{"formula": "Al3In2GaSe6", "sg": "Cm", "xc": "LDA", "remark": "doubtful: it includes the strain energy of another functional's geometry", "mixing energy relative to In5GaSe6 and Al5GaSe6 in the Cm structure [meV atom⁻¹]": -10.05}